First-principles data

When an O atom (bonded to 3 Ga; 2.87 Å from the defect) at an O vacancy holding one H (charge +1; as H on metal; the missing O was bonded to 3 Ga; nearest metals Ga at 1.9 Å, Ga at 2.1 Å, Ga at 2.4 Å, Ga at 3.4 Å and Ga at 3.6 Å) in amorphous In-Ga oxide (In:Ga = 1:5) is calculated with r2SCAN (remark: such values missed their lab check; a learned potential made the glass; includes a lasting rearrangement of the glass), the quadrupole coupling C_Q of ¹⁷O is 3.73 MHz and the field-gradient asymmetry η is 0.09.

We ran HSE06 on r2SCAN geometries on an O atom (bonded to 1 Ga and 2 Zn; 3.56 Å from the defect) at interstitial H (charge -1; as H on metal; nearest metals In at 1.8 Å, In at 1.9 Å, Zn at 3.0 Å, In at 3.2 Å and Ga at 3.2 Å) in amorphous InGaZnO_x (In/Ga/Zn molar ratio 3/2/1) (remark: such values missed their lab check; a learned potential made the glass; usually not the lowest form at this charge; includes a lasting rearrangement of the glass) and found that its quadrupole coupling C_Q of ¹⁷O is 4.60 MHz.

When an O atom (bonded to 3 Ga; 3.00 Å from the defect) at interstitial H (charge +1; as a hydroxyl; nearest metals Ga at 2.4 Å, Zn at 2.5 Å, Zn at 2.6 Å, Ga at 2.7 Å and Ga at 3.0 Å) in amorphous Ga-Zn-O with Ga:Zn = 2:1 is calculated with HSE06 on r2SCAN geometries (remark: such values missed their lab check; a learned potential made the glass; includes a lasting rearrangement of the glass), the quadrupole coupling C_Q of ¹⁷O is 4.14 MHz.

We ran LAK on r2SCAN geometries on an O atom (bonded to 1 In and 2 Ga at 1.80 to 2.15 Å) in amorphous In-Ga oxide (In:Ga = 1:2) (defect-free, quenched sample 6) (remark: such values missed their lab check; a learned potential made the glass) and found that its quadrupole coupling C_Q of ¹⁷O is 5.12 MHz.

When an O atom (bonded to 4 In at 2.14 to 2.27 Å) in amorphous In-Zn-O with In:Zn = 2:1 (defect-free, quenched sample 5) is calculated with r2SCAN with semicore states (remark: such values missed their lab check; a learned potential made the glass), the quadrupole coupling C_Q of ¹⁷O is 1.57 MHz.